Formula & Case & Theory & Remark & Result \\
\hline
Ir(111), with a quarter layer of O in fcc hollows (2×2) & band of the C-C stretch of CH bonded to two C and Ru (mixed with the bend of CH bonded to two C and Ru; the higher in wavenumber of 2 such; 2 modes per cell) at the reacting site after the step RuCp2 → Ru(C5H5)* + C5H5*, 1.0 nm² cell & r²SCAN+rVV10 & such values missed their lab check in r2SCAN+rVV10; the product may have lower forms & harmonic wavenumber of the band's lowest mode 1362 cm-1; harmonic wavenumber of the band's highest mode 1378 cm-1 \\
dehydroxylated α-quartz SiO$_2$(0001) with a siloxane-bridge termination & band of the symmetric C-H stretch of CH3 bonded to N (2 modes per cell) at the reacting site after the step SiMe3(NMe2) → SiMe3* + NMe2*, 1.4 nm² cell & r²SCAN+rVV10 & such values missed their lab check in r2SCAN+rVV10; the product may have lower forms & harmonic wavenumber of the band's lowest mode 2974 cm-1; harmonic wavenumber of the band's highest mode 2981 cm-1; harmonic wavenumber (as seen by a field normal to the surface) 2981 cm-1; harmonic wavenumber (as seen by a field parallel to the surface) 2976 cm-1 \\
hydroxylated α-Al$_2$O$_3$(0001) slab bearing 15.3 bridging OH per square nanometer of surface & band of the scissor of CH2 bonded to two C (mixed with the bend of CH bonded to two C and Ru; 2 modes per cell) at the reacting site after the step Ru(chd)(CO)3 → Ru(chd)(CO)2* + CO (chd = 1,3-cyclohexadiene), 1.4 nm² cell & r²SCAN+rVV10 & such values missed their lab check in r2SCAN+rVV10; the product may have lower forms & harmonic wavenumber of the band's lowest mode 1477 cm-1; harmonic wavenumber of the band's highest mode 1498 cm-1 \\
Si(100)-(2×1), with one H on each dimer atom & band of the wag of CH2 bonded to C and N (mixed with the umbrella of CH3 bonded to C; 5 modes per cell) at the reacting site after the step Si-H* + Hf(NEt2)4 → Si-Hf(NEt2)3* + HNEt2, 1.2 nm² cell & r²SCAN+rVV10 & the product may have lower forms & harmonic wavenumber of the band's lowest mode 1356 cm-1; harmonic wavenumber of the band's highest mode 1399 cm-1 \\
NH$_2$/NH-terminated amorphous Si$_3$N$_4$ (4.3 NH$_2$/nm², 4.3 NH/nm²) & band of the rock of CH3 bonded to N (the 3rd highest in wavenumber of 4 such; 3 modes per cell) at the reacting site after the step N-H* + Hf(NMe2)4 → N-Hf(NMe2)3* + HNMe2, 1.2 nm² cell & r²SCAN+rVV10 & such values missed their lab check in r2SCAN+rVV10; one small patch, and a learned potential made the glass; the product may have lower forms & harmonic wavenumber of the band's lowest mode 1147 cm-1; harmonic wavenumber of the band's highest mode 1163 cm-1 \\
bare Ge(100), with buckled dimers (p(2×2)) & band of the umbrella of CH3 bonded to C (mixed with the wag of CH2 bonded to C and N; 4 modes per cell) at the reacting site after the step Hf(NEtMe)4 → Hf(NEtMe)3* + NEtMe*, 1.3 nm² cell & r²SCAN+rVV10 & the product may have lower forms & harmonic wavenumber of the band's lowest mode 1360 cm-1; harmonic wavenumber of the band's highest mode 1400 cm-1 \\
zinc-blende ZnS(110), with one H2S for each top Zn, a third of them split into SH and H & band of the scissor of SH2 bonded to Zn (3 modes per cell) at the reacting site before the step S-H* + HfCl4 → S-HfCl3* + HCl, 1.2 nm² cell & r²SCAN+rVV10 & - & harmonic wavenumber of the band's lowest mode 1156 cm-1; harmonic wavenumber of the band's highest mode 1177 cm-1 \\
clean (0001) surface of ruthenium & band of the bend of NH bonded to three Ru (mixed with the in-plane vibration of H bonded to three Ru; 2 modes per cell) at the reacting site after the step NH2* → NH* + H* (earlier: NH2 is adsorbed alone), 1.0 nm² cell & r²SCAN+rVV10 & such values missed their lab check in r2SCAN+rVV10; the product may have lower forms & harmonic wavenumber of the band's lowest mode 727 cm-1; harmonic wavenumber of the band's highest mode 733 cm-1 \\
amorphous InGaZnO4 with 6.9 OH per nm² & band of the wag of CH2 bonded to C and N (mixed with the umbrella of CH3 bonded to C; 2 modes per cell) at the reacting site before the step O-H* + O-SiH2(NEt2)* → (O)2SiH2* + HNEt2 (earlier: SiH2(NEt2)2 binds at O-H and loses NEt2 as HNEt2), 1.2 nm² cell & r²SCAN+rVV10 & such values missed their lab check in r2SCAN+rVV10; one small patch, and a learned potential made the glass & harmonic wavenumber of the band's lowest mode 1368 cm-1; harmonic wavenumber of the band's highest mode 1399 cm-1 \\
bare Au(111) & band of the umbrella of CH3 bonded to Si (3 modes per cell) at the reacting site after the step SiMe3(NMe2) → SiMe3* + NMe2*, 1.2 nm² cell & r²SCAN+rVV10 & such values missed their lab check in r2SCAN+rVV10; the real surface's full reconstruction is left out; the product may have lower forms & harmonic wavenumber of the band's lowest mode 1241 cm-1; harmonic wavenumber of the band's highest mode 1254 cm-1 \\